Simulation summary

- bare (110) face of molybdenum, MoF6 adsorbed, 1.12 nm² supercell: transition-state theory on rev-vdW-DF2//r2SCAN+rVV10 (remark: this method missed its lab check on desorption) Arrhenius activation energy E_a,des for desorption of the intact molecule, T = 250 °C 2.51 eV, log10 of the molecular desorption rate constant in s⁻¹ at 150 °C -13.9, log10 of the molecular desorption rate constant in s⁻¹ at 250 °C -8.1, log10 of the molecular desorption rate constant in s⁻¹ at 350 °C -4.3, log10 of the molecular desorption rate constant in s⁻¹ at 450 °C -1.5
- a-HfO2 slab with 6.7 surface OH per nm², tetrakis(dimethylamido)titanium adsorbed, 1.19 nm² supercell: transition-state theory on r2SCAN+rVV10 (remark: not checked against measurements; includes a rearrangement of the surface; one patch of a glass that a learned potential made) Arrhenius activation energy E_a,des for desorption of the intact molecule, T = 250 °C 1.62 eV, log₁₀ of the Arrhenius prefactor for desorption of the intact molecule, in s⁻¹, at 250 °C 22.5, log10 of the molecular desorption rate constant in s⁻¹ at 150 °C 3.2, log10 of the molecular desorption rate constant in s⁻¹ at 250 °C 6.9, log10 of the molecular desorption rate constant in s⁻¹ at 350 °C 9.4, log10 of the molecular desorption rate constant in s⁻¹ at 450 °C 11.2